* calcium ferrite-type MgAl2O4 in Pnma, (001) surface, ending in O over O and Mg: DFT (r2SCAN) surface relaxation Δz of the outer O atoms (relative to the slab center, outward positive) -0.18 angstrom
* La2MgPt2Zn3(010) slab in Cm, terminated by La2MgPt2Zn3 over La2MgPt2Zn3: DFT (r2SCAN) surface relaxation Δz of the outer Pt atoms (relative to the slab center, outward positive) -0.15 angstrom, surface relaxation Δz of the outer Mg atoms (relative to the slab center, outward positive) 0.07 angstrom, surface relaxation Δz of the outer La atoms (relative to the slab center, outward positive) -0.08 angstrom
* w-boron nitride(10-10) slab in P6_3mc, terminated by BN over BN: DFT (r2SCAN) surface relaxation Δz of the outer B atoms (relative to the slab center, outward positive) -0.22 angstrom, surface relaxation Δz of the outer N atoms (relative to the slab center, outward positive) -0.05 angstrom
* FeTa2O6 in P42/mnm, (001) surface, ending in half a plane of FeO2 over Ta: r2SCAN+U surface relaxation Δz of the outer Fe atoms (relative to the slab center, outward positive) 0.09 angstrom
* CaZn2 in Imma, (110) surface, ending in Zn over Ca: DFT (r2SCAN) surface relaxation Δz of the outer Zn atoms (relative to the slab center, outward positive) -0.27 angstrom
* lanthanum oxyorthosilicate(001) slab in C2/c, terminated by La over O: DFT (r2SCAN) surface relaxation Δz of the outer La atoms (relative to the slab center, outward positive) -0.37 angstrom
* SrAg2Te2(0001) slab in P-3m1, terminated by Ag over Te: r2SCAN+rVV10 surface relaxation Δz of the outer Ag atoms (relative to the slab center, outward positive) -0.59 angstrom
* ordered Sn0.25Ge0.5Si0.25(101) slab in I-42d, terminated by a half layer of Ge over Sn: DFT (r2SCAN) surface relaxation Δz of the outer Ge atoms (relative to the slab center, outward positive) -0.15 angstrom
* Ba2MgAs2(130) slab in Cmc2_1, terminated by Ba over Mg: r2SCAN+rVV10 surface relaxation Δz of the outer Ba atoms (relative to the slab center, outward positive) 0.12 angstrom
* SrLaBi2S6(011) slab in P2_1/c, terminated by S over S and Bi: r2SCAN+rVV10 surface relaxation Δz of the outer S atoms (relative to the slab center, outward positive) -0.10 angstrom
* MgInGaF6(0001) slab in P312, terminated by a half layer of In over 3 F: DFT (r2SCAN) surface relaxation Δz of the outer In atoms (relative to the slab center, outward positive) -0.43 angstrom
* YCuOSe(101) slab in P4/nmm, terminated by Y over CuO: DFT (r2SCAN) surface relaxation Δz of the outer Y atoms (relative to the slab center, outward positive) -0.20 angstrom
* LaNi2P2(101) slab in I4/mmm, terminated by P over Ni: DFT (r2SCAN) surface relaxation Δz of the outer P atoms (relative to the slab center, outward positive) -0.05 angstrom
* tantalum diantimonide(20-1) slab in C2/m, terminated by Sb over Sb and Ta: DFT (r2SCAN) surface relaxation Δz of the outer Sb atoms (relative to the slab center, outward positive) -0.01 angstrom
* magnesium hydroxyfluoride(100) slab in Pnma, terminated by O over H: DFT (r2SCAN) surface relaxation Δz of the outer O atoms (relative to the slab center, outward positive) 0.17 angstrom
* BaMoO3(SeO3) in P2_1/c, (010) surface, terminated by a half layer of O over O, Mo, a half layer of O and Se: DFT (r2SCAN) surface relaxation Δz of the outer O atoms (relative to the slab center, outward positive) -0.21 angstrom
* Sr2Sn in Pnma, (100) surface, ending in Sr over Sr and 2 Sn: DFT (r2SCAN) surface relaxation Δz of the outer Sr atoms (relative to the slab center, outward positive) -0.38 angstrom
* BaZn(CN2)2(010) slab in Pbca, terminated by ZnN2 over C: DFT (r2SCAN) surface relaxation Δz of the outer Zn atoms (relative to the slab center, outward positive) -0.33 angstrom
* PrV2Al20(110) slab in Fd-3m, terminated by 1.5 Al (out of 5 Al) over a half layer of VAl, 2 Al, 3.5 Al (out of 5 Al) and PrVAl5: DFT (r2SCAN) surface relaxation Δz of the outer Al atoms (relative to the slab center, outward positive) -0.18 angstrom
* La9Ru4In5(001) slab in I4/mmm, terminated by 4 La over LaRu4In5: DFT (r2SCAN) surface relaxation Δz of the outer La atoms (relative to the slab center, outward positive) -0.21 angstrom
* beta-antimony tetroxide(100) slab in C2/c, terminated by a half layer of Sb over O: DFT (r2SCAN) surface relaxation Δz of the outer Sb atoms (relative to the slab center, outward positive) -0.70 angstrom
* ScPtZn(010) slab in Cmcm, terminated by a half layer of Zn over Pt: DFT (r2SCAN) surface relaxation Δz of the outer Zn atoms (relative to the slab center, outward positive) -0.05 angstrom
* SFMO(100) slab in I4/m, terminated by a half layer of O over a half layer of O and Sr2FeMoO2: DFT (r2SCAN) surface relaxation Δz of the outer O atoms (relative to the slab center, outward positive) -0.17 angstrom
* Ca4AuSn3(100) slab in P4/mmm, terminated by a half layer of Ca over AuSn3: DFT (r2SCAN) surface relaxation Δz of the outer Ca atoms (relative to the slab center, outward positive) -0.18 angstrom